Calculated properties

Formula; Symmetry; System; Functional; Remark; Result; experiment
GdZrBi4; Pnnm; -; PBE+U; -; largest spin moment on one atom 6.940 μB; -
Nb3 O8 V1; #65; -; DFT-r2SCAN; not the ground state; formation energy -2.81 eV per atom; -
Al1 In1 P1 Sb1; #160; -; DFT-PBE; -; bulk modulus 53 GPa; -
L10 NiFe; -; uniaxial [001] strain of +3%; DFT-r2SCAN; -; calculated band gap 0.00 eV; -
In3GaS6; R3; -0.75% uniaxial strain along [11-20]; PET-OMAD-S+D3(BJ) (machine-learned potential); -; volume 20.3 Å³ per atom; -
2H-silver; -; -; r2SCAN+rVV10; -; calculated band gap 0.00 eV; Ag (phase not stated): band gap 0 eV (a metal, no gap)
Al1 As1 Pd1 Ti1; #31; uniaxial [010] strain of +0.8%; DFT-PBE; -; volume 17.1 Å³ per atom; -
Al3 Ga1 N6 Sc2; #8; uniaxially strained by +2% along [001], zero transverse strain; DFT (LDA); -; electron effective mass 0.29 electron masses; -